Within DFT-PBEsol, a (1 0 0) slab of Pt-Au-Ga compound Pt<sub>2</sub>AuGa<sub>2</sub> (space group #127) (14.8 Å film) is found to have a work function of 5.02 eV.

A (0 0 1) slab of Ti-Nb compound TiNb (space group #129) (19.3 Å film) was studied in DFT-r2SCAN, where its work function equals 3.35 eV.

Within DFT-r2SCAN, a (10-10) slab of calcium scandium selenide CaScSe<sub>2</sub> (space group #166) (4.5 Å film) is found to have a work function of 2.96 eV.

A (10-10) slab of W-Ni compound WNi<sub>2</sub> (space group #191) (10.5 Å film) was studied in AM05, where its work function equals 4.50 eV.

A (1 1 0) slab of Ta-Mn-Ru-Ga compound TaMnRuGa (space group #216) (6.4 Å film) was studied in DFT-PBEsol, where its work function equals 4.80 eV.

A (1 0 1) slab of strontium cobalt zinc phosphide SrCoZnP (space group #129) (7.0 Å film) was studied in DFT-PBEsol, where its work function equals 3.10 eV.

Within DFT (LDA), a (0 1 0) slab of magnesium cadmium telluride MgCdTe<sub>2</sub> (space group #12) (6.3 Å film) is found to have a work function of 4.61 eV.

A (1 0 0) slab of uranium vanadium carbide UVC<sub>2</sub> (space group #62) (11.0 Å film) was studied in DFT-PBEsol, where its work function equals 3.52 eV.